Computed values

Formula; Space group; Method; Electronic density of states near the Fermi level (within about 0.4 eV) [states/eV per atom]
Zr8NiPtAl2; P422, tetragonal; r2SCAN; 1.195